Computed values

bare rutile GeO2(110), etch step *GeBr3 + HBr(g) → *GeBr3-Br + H (on 1 O) (HBr splitting its H-Br bond; once the site has reacted with 3 HBr), 1.07 nm² cell; HSE06-D3(BJ)//r2SCAN+rVV10 (remark: not checked against measurements; other bonds change too; sensitive to the slab's thickness); reaction energy from separated reactants to product: -1.93 eV
diamond-cubic Ge (space group Fd-3m), S on Ge's site next to interstitial F, at the measured lattice, charge +1; r2SCAN meta-GGA (remark: such values missed their lab check; one k-point can split like atoms by about 0.3 eV); ΔEB(Ge 2p) w.r.t. perfect bulk (initial-state approx., 1 atom, 0.6 Å from defect center): 0.54 eV; initial-state chemical shift of the Ge 2p binding energy with respect to the defect-free host, averaged over 3 atoms located 2.6 Å from the center of the defect: 0.08 eV; initial-state chemical shift of the Ge 2p binding energy with respect to the defect-free host, averaged over 3 atoms located 4.0 Å from the center of the defect: 0.98 eV; initial-state chemical shift of the Ge 2p binding energy with respect to the defect-free host, averaged over 3 atoms located 4.1 Å from the center of the defect: 0.07 eV; initial-state chemical shift of the Ge 2p binding energy with respect to the defect-free host, averaged over 4 atoms located 4.6 Å from the center of the defect: 0.30 eV; initial-state chemical shift of the Ge 2p binding energy with respect to the defect-free host, averaged over 3 atoms located 4.8 Å from the center of the defect: 0.03 eV
an O vacancy near the interface of orthorhombic HfO2(100) on amorphous SiO2, 5.7 Å into the orthorhombic HfO2 from interface 2, at a site bonded to 3 Hf; HSE06 hybrid DFT (remark: one site in one model; a nearby site is lower; a lower state of another sort isn't counted; this method missed its lab check); U_eff (q = +1): 0.40 eV
monoclinic hafnia (space group P2₁/c), Ti–N defect pair (Ti_Hf–Nᵢ), in the q = +1 charge state; r2SCAN meta-GGA (remark: such values missed their lab check, which had only other elements); ΔEB(Hf 4f) w.r.t. perfect bulk (initial-state approx., 1 atom, 3.1 Å from defect center): 0.38 eV; ΔEB(Hf 4f) w.r.t. perfect bulk (initial-state approx., 1 atom, 3.3 Å from defect center): 0.36 eV; ΔEB(Hf 4f) w.r.t. perfect bulk (initial-state approx., 1 atom, 3.5 Å from defect center): 0.44 eV; ΔEB(Hf 4f) w.r.t. perfect bulk (initial-state approx., 1 atom, 3.6 Å from defect center): 0.25 eV
the gas-phase addition MoOCl3 + SiH2Cl2 → Mo(SiH2ClO)Cl4; transition-state theory with Eckart tunneling on PBE0-D3(BJ)//ωB97X-D3(BJ) (remark: not checked against measurements; may be far slower at low pressure); log10(k∞/cm³ molecule⁻¹ s⁻¹) at 100 °C: -23.0; log10(k∞/cm³ molecule⁻¹ s⁻¹) at 200 °C: -21.5; log10(k∞/cm³ molecule⁻¹ s⁻¹) at 300 °C: -20.5; log10(k∞/cm³ molecule⁻¹ s⁻¹) at 400 °C: -19.7
polar orthorhombic (Pca21) HfO2 with C on 1.56% of the anion sites and compensating vacancies on 1.56% of the O sites, stress-free, Hf32CO62 cell, single domain, axis 1 the long one and 3 along the polarization as counted from fluorite; HSE06 hybrid DFT (remark: not checked against measurements); piezoelectric charge constant d33: -1.0 pm/V; piezoelectric charge constant d31: -3.8 pm/V; piezoelectric charge constant d32: -1.2 pm/V; piezoelectric charge constant d15: -2.8 pm/V; piezoelectric charge constant d24: 6.7 pm/V; effective d33,f of a film clamped by its substrate, along c: -2.33 pm/V
CuCl(110), reaction Cu* + Cl* + H2(g) → Cu vacancy + CuH(g) + HCl(g) at a top Cu atom (originally bonded to 3 Cl), 1.60 nm² cell; HSE06-D3(BJ)//r2SCAN+rVV10 (remark: r2SCAN+rVV10 missed its lab check on which materials etch; the whole slab distorted, so it may not be the real surface); overall reaction energy per atom removed: 3.97 eV
extra B atom at an interstitial site in an Ru(0001)/a-Al₂O₃/Ru(0001) sandwich, 1.5 Å from the terminating plane of the electrode at interface 1, density per area 10.5×10¹³ cm⁻²; DFT (PBEsol) (remark: one site in one model; only its sign was checked against measurements); ΔSBH for electrons (positive = increase in effective work function): 0.02 eV
2H-molybdenum ditelluride (space group P6₃/mmc), Ba replacing Mo, chemical potentials referenced to the elemental phases; rev-vdW-DF2 with HSE06 band edges (remark: not converged with the cell's size; not checked against measurements); formation energy with the Fermi level at midgap: 1.84 eV; thermodynamically stable charge state at EF = E_VBM + Eg/2: -1 e
a-In-Ga-O (cation ratio In:Ga = 1:2), O atom (bonded to 1 In and 2 Ga; 2.92 Å from the defect) at an O vacancy holding two H (charge 0; as two H on metals; the missing O was bonded to 1 In and 2 Ga; nearest metals Ga at 2.0 Å, Ga at 2.2 Å, In at 2.3 Å, Ga at 2.8 Å and Ga at 3.5 Å); HSE06 on r2SCAN geometries (remark: such values missed their lab check; a learned potential made the glass); ¹⁷O NMR quadrupolar coupling parameter C_Q: 5.79 MHz
amorphous SiC:H with a hydrogen content of 42 at.% (simulation cell Si₄₀C₄₄H₆₀), reaction Si-Si + CH3OH → Si-OCH3 + H-Si of one molecule with one Si-Si bond, one 2.39 Å Si–Si bond picked for a low transition state, attacked Si bonded to 2 C and 2 Si, leaving Si bonded to 1 H, 2 C and 1 Si at 98°, 116° and 116° to the bond; PBE0-D3(BJ) on r2SCAN+rVV10 geometries (remark: the same calculation in r2SCAN+rVV10 missed its lab check on reaction energies; the glass is a bond-switching model); ΔE_rxn (vs. free molecule + empty glass, negative = favourable): -0.26 eV
Si₂H₆* → SiH₃SiH₂* + H* over Si-terminated CoSi₂(111) in the presence of 1.8 PF₃ per nm², surface cell area 1.12 nm²; r2SCAN+rVV10//rev-vdW-DF2 (remark: not checked against measurements; an adsorbed state may be short-lived); energy of reaction with all species adsorbed separately: -1.27 eV
free-standing (110) slab of monoclinic (P21/c) Hf₀.₅Zr₀.₅O₂ with 8 cation layers, cations ordered in alternating Hf and Zr planes, 3 HF per surface, in-plane cell area 38 Å²; r2SCAN+rVV10 (remark: not checked against measurements; sensitive to the arrangement of H); mean bond length of F bound to 1 cation (at the face with the higher vacuum level): 1.98 Å; mean Bader charge of F bound to 1 cation (at the face with the higher vacuum level): -0.74 e; mean M–(μ_2-F) bond distance on the face with the higher vacuum energy level: 2.14 Å; mean Bader charge on F atoms coordinated to 2 cations on the higher-vacuum-level face: -0.77 e; mean M–(μ_3-O) bond distance on the face with the higher vacuum energy level: 2.08 Å; mean Bader charge on O atoms coordinated to 3 cations on the higher-vacuum-level face: -1.30 e
GaN(10-10), with one OH on each top Ga and one H on each top N, after replacing 4.1 OH per nm² by F, 0.99 nm² cell; r2SCAN+rVV10; ΔE_vac vs. the unmodified surface (referenced to the potential deep in the slab): 1.02 eV
vanadium mononitride (VN) (space group P6̄m2), Ge in an interstitial position; optB86b-vdW on r2SCAN geometries (remark: not checked against measurements; it pushes an atom of N off its site); heat of solution of Ge from bulk germanium: 11.60 eV
β-gallium(III) oxide, Ir replacing Ga, 1×10²⁰ cm⁻³ neutral defects on octahedrally coordinated Ga sites, at 300 K within the relaxation time approximation; r2SCAN + T-matrix and Boltzmann transport (remark: this method missed its lab check); phonon frequency f_50 at 50% of the accumulated κph: 2.2 THz; Λph at 50% cumulative κph: 76 nm